A hydroxyl's O at interstitial H (charge +1) in a-InGaZnO (In:Ga:Zn = 2:3:1) was studied in LAK on r2SCAN geometries (remark: such values missed their lab check; a learned potential made the glass; some sites aren't minima in HSE06; some sites include a lasting rearrangement of the glass), where its mean magnitude of the nuclear quadrupole coupling constant C_Q of ¹⁷O over the 6 sites bonded to 3 In equals 5.45 MHz, its mean magnitude of the ¹⁷O quadrupolar coupling constant C_Q over the 9 sites coordinated by 1 In and 1 Ga equals 6.32 MHz, its mean magnitude of the ¹⁷O quadrupolar coupling constant C_Q over the 3 sites coordinated by 1 In and 2 Ga equals 4.94 MHz and its mean magnitude of the nuclear quadrupole coupling constant C_Q of ¹⁷O over the 4 sites bonded to 1 In, 1 Ga and 1 Zn equals 5.54 MHz.
The O atom (of those within 4 Å) whose 1s level changes most at an O vacancy (charge 0) in amorphous InGaZnO4 (cooled at 3 K/ps) was studied in HSE06 on r2SCAN geometries (remark: such values missed their lab check; a learned potential made the glass; some sites may ionize in a larger cell; some sites include a lasting rearrangement of the glass), where its mean magnitude of the ¹⁷O quadrupolar coupling constant C_Q over 31 sites equals 4.09 MHz, its minimum magnitude of the ¹⁷O quadrupolar coupling constant C_Q over 31 sites equals 1.50 MHz, its greatest magnitude of C_Q = e²qQ/h for ¹⁷O among 31 sites equals 5.86 MHz, its standard deviation (1σ) of the magnitude of the ¹⁷O quadrupolar coupling constant C_Q over 31 sites equals 1.23 MHz and its mean magnitude of the ¹⁷O quadrupolar coupling constant C_Q over the 5 sites coordinated by 1 In and 2 Ga equals 5.35 MHz.